DFT results

* reaction Ru(cod)(CO)3* → Ru(cod)(CO)2* + CO* on Ru(0001) precovered with 7.5 O per nm², 1.59 nm² cell, cod: 1,5-cyclooctadiene: rev-vdW-DF2 (remark: this method missed its lab check on clean surfaces' barriers; the barrier may be far too high, as the path may not begin at the reactant's lowest pose) ETS relative to the gas-phase reactant -2.52 eV
* a free-standing (101) film of 6 cation layers cut from tetragonal (P42/nmc) Hf0.5Zr0.5O2, indexed on a 3.6 × 3.6 × 5.2 Å cell, Hf and Zr in alternate planes, bare, doped with 1 N for O and 1 F for O per 45 Å² cell, dopants in the second cation layer: r2SCAN+rVV10 (remark: not checked against measurements; the doped film is only metastable) nearest F–N separation 2.74 Å, average change in bond vectors far from the dopants 0.07 Å
* bare Au(111), ordered monolayer of the phosphonic acid C6H6F9O3P (R-PO(OH)2 → RPO3H* + ½ H2, R = 1H,1H,2H,2H-perfluorohexyl), 2.75 molecules per nm², 1 per cell: optB88-vdW on rev-vdW-DF2 geometries (remark: not checked against measurements; noisy by about 0.05 eV; without the herringbone reconstruction) bare-substrate work function 5.49 eV
* T-phase (P4mm) BaTiO3 (001) layer between two grounded Fe (001) contacts, 16 cation planes thick, ending in TiO2 below and BaO above, bcc Fe strained to fit the film, abrupt single-domain model, polarized away from the top interface: r2SCAN+rVV10 (remark: not checked against measurements; carriers spilled into the film in r2SCAN+rVV10, so barriers and fields reflect a pinned band edge, not the interface) OOP polarization at E = 0 for the atomic configuration at the center of the film 32.2 μC/cm², electric displacement D at the film center 32.3 μC/cm²
* ligand substitution [Rh(H2O)6]³⁺ + C2H4NO2⁻ → [Rh(C2H4NO2)(H2O)4]²⁺ + 2 H2O in water, ligand, in any protonation state: glycinate: ωB97M-V/SMD//B3LYP-D4 with no outer waters (remark: this method missed its lab check; the method's mean absolute error on like measurements is 9.3 log units) lg K for complex formation at 25 °C 31.2, standard Gibbs free energy of reaction at 25 °C -178.3 kJ mol⁻¹
* clean α-Al2O3(0001), surface Al atom (bonded to 3 O, and to Se of the adsorbate; 0.3 Å above the adsorbate-free surface's top heavy atom) beside intact adsorbed H2Se, θ = 0.73 nm⁻²: HSE06 ΔSCF on r2SCAN+rVV10 geometries (remark: its lab check passed, but had no case like this; at best metastable, as a reacted form is lower) Al 2p3/2 core-level shift with respect to the substrate line -0.08 eV
* O vacancy occupied by a single H atom in amorphous In-Ga-Sn-O (In:Ga:Sn = 4:1:1), EF at the CBM, chemical potentials referenced to ½O2 and ½H2: r2SCAN (remark: a learned potential made the glass; not checked against measurements) formation energy standard deviation among defect sites, charge +1 0.34 eV
* amorphous oxide with a metal composition of In:Ga:Zn = 2:3:1, Ga atom (bonded to 4 O; 3.49 Å from the defect) at an O vacancy holding one H (charge -1; as H on metal; the missing O was bonded to 2 In and 2 Ga; nearest metals Ga at 1.8 Å, In at 2.4 Å, Ga at 2.5 Å, In at 3.1 Å and In at 3.3 Å): HSE06 on r2SCAN geometries (remark: such values missed their lab check; a learned potential made the glass; it may ionize in a larger cell; metals trap two of the electrons, and in HSE06 such forms are almost never as stable as charge +1) ⁷¹Ga NMR quadrupolar coupling parameter C_Q 13.5 MHz
* restructured form of amorphous SiO2 with F, one impact of a neutral 25 eV Kr atom, normal incidence, aimed 0.1 Å from the highest Si atom, on a line passing 0.89 Å from an F 0.8 Å above the top and 0.10 Å from an Si 0.4 Å below the top, slab at 0 K: r2SCAN+rVV10 on r2SCAN geometries (remark: not checked against measurements; one trajectory, not a mean; a learned potential made the glass) E_final − E_initial (relaxed slab + outgoing species at rest vs. untouched slab + free projectile) 5.36 eV
* uncovered (110) face of molybdenum, band of the scissor of CH2 bonded to two Mo and O (one mode per cell) at the reacting site after the step OMe* → H2C=O* + H* (earlier: OMe is adsorbed alone), computational cell 1.1 nm² in area: PBEsol (remark: not checked against measurements; the product may have lower forms) absolute IR intensity A per cell (E-field perpendicular to the surface) 3.4 km/mol
* In2O3 in the amorphous phase, O atom (bonded to 4 In; 3.38 Å from the defect) at an O vacancy with one H 2.5 Å away (charge -1; as H on metal; the missing O was bonded to 3 In; the metals nearest to the vacant site are In at 1.7 Å, In at 2.0 Å, In at 2.5 Å, In at 3.3 Å and In at 4.0 Å): r2SCAN (remark: not checked against measurements; a learned potential made the glass; it may ionize in a larger cell; metals trap two of the electrons, and in HSE06 such forms are almost never as stable as charge +1; without the cell's charged background, about 0.2 eV higher per unit of positive charge; with the core hole its sign may differ) initial-state chemical shift of the O 1s binding energy from its mean in the defect-free film 0.13 eV, initial-state ΔBE(O 1s) vs. the same atom without the defect -0.11 eV
* amorphous oxide with a metal composition of In:Ga:Zn = 1:1:2, O atom (bonded to 1 In and 2 Ga; 2.80 Å from the defect) at an O vacancy (charge 0; the missing O was bonded to 1 Ga and 3 Zn; nearest metals Ga at 1.4 Å, Zn at 1.7 Å, Zn at 1.7 Å, Zn at 2.3 Å and Zn at 3.3 Å): LAK on r2SCAN geometries (remark: such values missed their lab check; a learned potential made the glass) nuclear quadrupole coupling constant C_Q of ¹⁷O 5.39 MHz
* uncharged 180° domain wall in the SnS-prototype PbSnS2 monolayer with tin and sulfur above and lead and sulfur below, started between two rows, two walls per 10 cells: PBEsol (remark: not checked against measurements; the walls overlap; the wall may be at a saddle, and functionals differ widely) wall line energy γDW (negative values indicate a preference for stripes) 3.11 meV/Å, maximum polar displacement between domain walls normalized to the single-domain value 0.77
* N–O bond scission of NO* to N* + O* over the Si/Ti termination of Ti5Si3(0001): r2SCAN+rVV10//rev-vdW-DF2 (remark: the same calculation in rev-vdW-DF2 missed its lab check; run without spin, with rev-vdW-DF2's change with spin added; the program warned about an electronic state) activation energy (Ea) relative to the adsorbed reactant state 0.23 eV
* near-interface V_O in a ZrO2/SiO2/Si(001) heterostructure, 2.7 Å into the a-SiO2 layer from interface 3, its second interface with ZrO2, bonded to 1 Si and 1 Zr: HSE06 (remark: one site in one model) net spin magnetic moment in charge state +2 0.00 Bohr magnetons, shortest Si-Zr distance across the vacancy in charge state +2 3.98 Å
* SiH2I2* scission to SiH2I* + I* on Si-terminated CoSi2 (111) precovered by 4.0 C5H5 (Cp) nm⁻², slab area 1.49 × 10⁻¹⁴ cm² per cell: harmonic transition-state theory on r2SCAN+rVV10//rev-vdW-DF2 (remark: the same calculation in rev-vdW-DF2 missed its lab check on clean surfaces' barriers; the layer has a lower arrangement that the search missed; a lower path may have been missed; no saddle, and the path may rise further) log10 of the forward rate coefficient in s⁻¹ at 200 °C -1.0, log10 of the forward rate coefficient in s⁻¹ at 300 °C 1.4, log10 of the forward rate coefficient in s⁻¹ at 400 °C 3.1, log₁₀ of the reaction probability per gas-surface collision at 300 °C, without blocking by the layer -10.6
* an O vacancy near the interface of SiO2 on Si(001), 1.3 Å into the amorphous SiO2 from interface 1, total charge 0, reaction: Si-Si + HF → Si-F + H-Si: HSE06 (remark: one path at one site in one model; not checked against measurements) forward activation energy 1.53 eV, reverse barrier 2.97 eV, energy change of the reaction (products minus reactants) -1.43 eV
* clean β-Ga2O3(010), ordered monolayer of the phosphonic acid C18H39O3P (R-PO(OH)2 → RPO3H* + H*, R = octadecyl, H* on a surface anion), 2.91 molecules/nm², 2 per cell: optB88-vdW on rev-vdW-DF2 geometries (remark: not checked against measurements; the uncoated surface has a lower, rebuilt form; protons moved, so the layer isn't quite the equation's product; includes a rearrangement of the surface) reaction energy per molecule relative to the uncoated surface and gas-phase molecules (negative = favorable) -5.89 eV
* CH2CH adsorbed on the Si-terminated HfSi(210) surface (b < c < a): r2SCAN+rVV10//rev-vdW-DF2 (remark: the same calculation in rev-vdW-DF2 missed its lab check) formation energy relative to CH4(g) and H2(g) 1.82 eV
* Cl-terminated Si(100)-(2×1) (one Cl per dimer atom), etch step Cl2(g) → Cl (held as an anion, near the surface but with no covalent bond to it) + Cl (on the site's own Si and its neighbour Si), with the surface's Si-Si (the named bond) parted (the first reaction of Cl2 near the Si-Si dimer bond of (*Si)2(*SiCl)SiCl; biaxially strained by -2%), simulation box with 1.14 nm² in-plane area: rev-vdW-DF2//r2SCAN+rVV10 (remark: r2SCAN+rVV10 missed its lab check on barriers; another bond may react more easily) activation energy from the adsorbed state 0.60 eV, ΔETS vs. isolated reactants 0.42 eV, reverse barrier 0.48 eV, overall energy barrier (largest rise from any state to a later one) 0.60 eV
* rutile GeO2 (P42/mnm) with Sb at 2.08% of the Ge positions and a dopant density of 7.5 × 10²⁰ /cm³, regularly spaced neutral dopants, constrained to the pristine r2SCAN cell, no SO coupling: LAK on r2SCAN geometries (remark: not checked against measurements) free electrons per dopant 1
* amorphous oxide with a metal composition of In:Ga:Zn = 1:1:4, Zn atom (bonded to 4 O; 2.28 Å from the defect) at an O vacancy with one H 3.6 Å away (charge -1; as H on metal; the missing O was bonded to 2 In and 2 Zn; the metals nearest to the vacant site are In at 1.8 Å, In at 2.1 Å, Zn at 2.3 Å, Zn at 2.4 Å and In at 3.5 Å): r2SCAN (remark: such values missed their lab check; a learned potential made the glass; it may ionize in a larger cell; metals trap two of the electrons, and in HSE06 such forms are almost never as stable as charge +1) QCC C_Q for Zn-67 22.2 MHz, EFG asymmetry parameter η 0.73
* bare GaAs(110), surface As atom (bonded to 3 Ga, and to Si of the adsorbate; 0.4 Å below the adsorbate-free surface's top heavy atom) beside reacted Si2Cl6 (split into Cl5Si2 (on As) and Cl (on Ga)), coverage 0.74 per nm²: r2SCAN ΔSCF on r2SCAN+rVV10 geometries (remark: its lab check passed, but had no case like this; its calibration, in a metal, may not carry over; other products may be lower) binding energy Eb of the arsenic 3d5/2 level with respect to the vacuum level of the surface without adsorbates (calibrated to one measured line) 46.19 eV
* monoclinic HfO2, C–Y defect pair (C_{O}–Y_{Hf}), charge 0, spin 1/2, on the O site with 3 Hf at a mean 2.08 Å, about C1 symmetry, nucleus: O with 3 Hf at 2.04 to 2.13 Å, 2.71 Å from the atom with the most spin: PBEsol on HSE06 geometries isotropic ¹⁷O hyperfine constant A_iso -7.57 MHz, anisotropic part b of the ¹⁷O hyperfine interaction (A∥ = a_iso + 2b) -4.66 MHz, ∫(ρ↑ − ρ↓) dV over the atom's Voronoi cell 0.038 electrons